tetragonal Ca5Na2O5 (I4/mmm, #139) (wavelength: 633, thickness: 10) was studied in r2SCAN, from the optical spectrum, where its plasma energy of the free electrons equals 2.73 eV.